Simulation summary

| Crystal | System | Functional | Remark | Result |
|---|---|---|---|---|
| clean Ge(100)-p(2×2) surface with asymmetric dimers | C atom (bonded to H, C and 2 Co) of intact adsorbed dicobalt hexacarbonyl tert-butylacetylene, surface coverage 0.78 nm⁻² | r²SCAN+rVV10 | partly dissociated, with a bond stretched by over 18% | bond length d(C-H) 1.09 Å; C-C bond distance 1.40 Å; bond length d(C-Co) 1.97 Å; height z (z = 0 at the top heavy atom of the adsorbate-free surface) 1.7 Å |
| chlorine-terminated (101) surface of α-cristobalite SiO2 with 4.9 Cl atoms/nm² | C atom (in CH3; bonded to 3 H, and to Si of the surface) of reacted AlMe3 (split into C2H6AlCl (with Cl from the slab, with no bond to the surface) and CH3 (on Si)), surface coverage 0.61 nm⁻² | r²SCAN+rVV10 | other products may be lower | bond length d(C-H) 1.09 Å; C–Si bond length to the surface 1.83 Å; height z (z = 0 at the top heavy atom of the adsorbate-free surface) -0.6 Å |
| clean monoclinic ZrO2(-111) slab | C atom (in C4H9O; bonded to 3 H and C; one of 3 alike) of reacted tBuOH (split into C4H9O (on Zr) and H (on O)), surface coverage 0.75 nm⁻² | r²SCAN+rVV10 | other products may be lower | bond length d(C-H) 1.09 Å; C-C bond distance 1.52 Å; height z (z = 0 at the top heavy atom of the adsorbate-free surface) 3.0 Å |
| clean Ti(0001) | C atom (in C5H14NSi; bonded to 3 H and Si; one of 3 alike) of reacted SiMe3(NMe2) (split into C5H14NSi (on Ti) and H (on Ti)), surface coverage 0.84 nm⁻² | r²SCAN+rVV10 | other products may be lower | bond length d(C-H) 1.09 Å; bond length d(C-Si) 1.87 Å; height z (z = 0 at the top heavy atom of the adsorbate-free surface) 5.3 Å |
| SnO2(110) (rutile), hydroxylated, with 4.7 terminal OH/nm² and 4.7 bridging OH/nm² | C atom (in C2H5O; bonded to 2 H, O and C) of the adsorbed product of the step OH* + EtOH → OEt* + H2O, surface coverage 0.78 nm⁻² | r²SCAN+rVV10 | the product may have lower forms | bond length d(C-H) 1.09 Å; bond length d(C-O) 1.44 Å; C-C bond distance 1.51 Å; height z (z = 0 at the top heavy atom of the adsorbate-free surface) 1.1 Å |
| CH3–Si(111) with 100% coverage of the atop sites | surface C atom (bonded to 3 H, and to F of the adsorbate; 2.5 Å above the adsorbate-free surface's top heavy atom) beside reacted ClF3 (split into ClF (with no bond to the surface), CH3F (with CH3 from the slab, with no bond to the surface) and F (on Si)), surface coverage 0.87 nm⁻² | r²SCAN+rVV10 | other products may be lower | bond length d(C-H) 1.09 Å; interatomic distance of the C-F bond (substrate to adsorbate) 1.41 Å |